We ran PBEsol on a neutral Ti vacancy in ordered Hf0.5Ti0.5O2 (P21/m) (24-atom cell, from the pure elements) and found that its E_form is 14.31 eV.
When a Zn-on-Al substitution (site 4 of 5) in LiCuAl10O16 (P2/m) (1 in 10) is calculated with PBE0, the calculated gap between the highest occupied and lowest unoccupied levels is 4.254 eV, the M_tot per cell is 1 μB and the maximum site-projected spin moment is 0.742 μB.
We ran PBEsol on SnPbS2 (P4/mmm) and found that its formation energy per atom is -0.50 eV/atom.
When ordered Zn0.25Cd0.75Se0.5S0.25Te0.25 (Pm) is calculated with HSE06+D3(BJ) (remark: doubtful: it includes the strain energy of another functional's geometry), the formation energy referenced to the Pmm2 phases of Cd4Se2STe and Zn4Se2STe is 5.215 meV per atom.
When a neutral Br vacancy in ordered KCl0.6Br0.4 (C2/m) (30-atom cell, from the pure elements) is calculated with PBE+D3(BJ) (remark: doubtful: it includes the strain energy of another functional's geometry), the E_form is 4.60 eV.
We ran PBEsol on a gamma-P3N5(100) slab (Imm2) (3.9 Å film) and found that its WF is 5.02 eV.
When the (100) surface of TiCoSi (Pnma) (12.2 Å film) is calculated with r²SCAN, the density of states within about 0.2 eV of the Fermi energy is 0.860 states/eV per atom.
When a two-dimensional crystal of 24H-CdI2 (P3m1) (1 layer) is calculated with optB88-vdW, the E_vac − E_CBM is 3.91 eV.
When TiNb3C4 (Pm-3m) is calculated with MACE-MPA-0 (machine-learned potential), the θD from elastic constants is 770.4 K.
We ran PBE on ordered Cd0.5Zn0.5S (R3m) and found that its a is 4.004 Å, its c lattice constant is 19.82 Å, its ρ_calc is 4.380 g/cm^3, its mean nearest-neighbor separation is 2.407 Å and its minimum distance between any two atoms is 2.346 Å.
We ran PBEsol on an ordered In0.25Al0.75As(010) slab (Cm) (4.1 Å film) and found that its ionization potential (IP) is 5.53 eV.
We ran HSE06 on an ordered Ga0.6Al0.4P0.8As0.2(11-20) slab (R3m) (7.9 Å film) and found that its calculated Eg is 1.96 eV.